Formula, Space group, Case, Functional, Remark, Result
ZrGeTe₄, Cmc2₁, -, MACE-MPA-0 (machine-learned potential), -, formation energy from the elements -0.6 eV atom⁻¹
ThRu2Ge2, I4/mmm, -, r2SCAN meta-GGA, -, density of electronic states g(E) within roughly 0.4 eV on either side of the Fermi level 0.433 states/eV per atom
TiCoSi, P6̄2m, "germanium dopant on a silicon site (Ge_Si) (next to 6 Co and 3 Ti), 16.7% Ge", DFT (PBE), -, a 6.030 Å; c lattice constant 3.746 Å; average bond length at the dopant site (9 nearest neighbors) 2.495 Å; relative variation of the volume per atom 1.150 %
ScInAlN₃, P3m1, "(112̄0)-oriented surface, 9.4 Å film", DFT (PBEsol), -, ionization potential 4.2 eV
Sr₄Hf₂ZrNbO₁₂, I4/mmm, -, DFT (PBE), doubtful: the cell and its end members may not have kept one structure, Sr₂HfNbO₆–Sr₂HfZrO₆ mixing energy (P4/mmm endmembers as reference) 11.24 meV per atom
Mg₂CdZnO₄, Pmm2, -, MACE-MPA-0 (machine-learned potential), -, formation energy from the elements -2.0 eV atom⁻¹
HfSSe, C2/m, "sheet, 3 layers", r2SCAN+D3(BJ), -, mean nearest-neighbour (NN) spacing 2.577 Å; distance between the outermost atomic planes 15.44 Å; average layer spacing d_avg 6.115 Å
zirconium pentatelluride (ZrTe₅), Cmcm, "2D sheet, 1 layer", DFT-LDA, -, formation energy from the elements -0.5 eV atom⁻¹